monoclinic Y2Cr2CoAl (C2/m) was studied in r²SCAN (remark: doubtful: it includes the strain energy of another functional's geometry), where its energy of mixing from Y2Cr3Al and Y2Co3Al in the R-3m structure equals -1.739 meV/atom.

Within GGA-PBEsol, the (11-20) surface of GdCd2 (P6/mmm) (4.9 Å film) is found to have a net moment of 2.56 μB/atom.

Within PET-OMat-S (machine-learned potential), tetragonal Ti2NbAl5 (I4/mmm) is found to have an energy of formation of -0.38 eV/atom.

A neutral titanium vacancy defect (site 2 of 2) in trigonal Ti2SnPtS8 (P3m1) (36-atom supercell) was studied in r²SCAN+rVV10, where its mean outward shift of the defect site's first shell of neighbours equals -0.196 Å and its largest shift of a host atom equals 0.686 Å.

The (010) surface of PdZn5 (Amm2) (8.4 Å film) was studied in vdW-DF3-opt1, where its calculated band gap equals 0.00 eV.

The (100) surface of monoclinic Nb5GaSn2 (C2/c) (10.6 Å thick film) was studied in HSE, where its density of states within about 0.2 eV of the Fermi level equals 0.665 states/eV per atom.

Within MACE-MPA-0+D3(BJ) (machine-learned potential), triclinic LaGaAl2O6 (P-1) is found to have an elastic Debye temperature of 514.4 K.

The (001) surface of LaBiO4 (C2/c) (8.3 Å film) was studied in r²SCAN+D3(BJ)-ATM, where its electron affinity equals 4.73 eV.

trigonal LaTlI (P-3m1) was studied in DFT-LDA, where its mean electron mass equals 0.79 m_e.

Within DFT-LDA, the (010) surface of monoclinic MgZn2Se2Te (Cm) (6.2 Å thick film) is found to have a calculated smallest direct gap of 1.968 eV.

Within SOGGA, the (010) surface of orthorhombic WRuCu2Al6 (Amm2) (8.5 Å thick film) is found to have a work function of 4.48 eV.

Within HISS, a thin (100)-oriented layer of AgNiO2 (thickness ≈ 10 Å, indices referred to the ordered cell) is found to have a net moment of 0.25 μB/atom.

A neutral Mn vacancy in a sheet of Mn2GeI6 (36-atom cell) was studied in r²SCAN+rVV10 (remark: not the ground state), where its work function equals 6.04 eV.

The (100) surface of triclinic Au4InSi (P-1) (4.5 Å thick film) was studied in GGA-PBEsol (remark: doubtful), where its density of states within about 0.2 eV of the Fermi level equals 0.373 states/eV per atom.

Within rev-vdW-DF2, orthorhombic Au5Ag6Cu (Immm) (remark: doubtful: it includes the strain energy of another functional's geometry) is found to have an energy of formation of -0.04 eV/atom.

A neutral copper-on-tellurium antisite in a sheet of Cu2TeCl6 (36-atom supercell) was studied in GAM, where its net spin moment of the cell equals 1 μB and its largest spin moment on one atom equals 0.412 μB.